Simulation summary

formula  space group  case  functional  mean outward NN displacement Δr around the defect [Å]  maximum change in position of a host atom [Å]
monoclinic InGa7PSb7  Cm, monoclinic  neutral antimony vacancy defect (VSb) (site 3 of 7), 32 atoms per supercell  r²SCAN  -0.261  0.811